First-principles data

Compound & Space group & System & Method & Result \\
\hline
rutile tin dioxide & - & indium at the tin position (InSn) & the study of a defect (r2SCAN, along one configuration coordinate) & FWHM of the defect emission band at room temperature 0.62 eV; defect electron-phonon coupling strength (Huang-Rhys S) 20.6 \\
zincite (zinc oxide) & - & silicon at the oxygen position (SiO) & the study of a defect (r2SCAN, along one configuration coordinate) & FWHM of the defect emission band at room temperature 0.52 eV; defect electron-phonon coupling strength (Huang-Rhys S) 15.6 \\
8H-silicon carbide & - & vanadium at the silicon position & the study of a defect (r2SCAN, along one configuration coordinate) & FWHM of the defect emission band at room temperature 0.41 eV; defect electron-phonon coupling strength (Huang-Rhys S) 3.1 \\
cubic In3AlAs4 & P-43m & silver at the indium position (AgIn) & the study of a defect (r2SCAN+rVV10, along one configuration coordinate) & FWHM of the defect emission band at room temperature 0.16 eV \\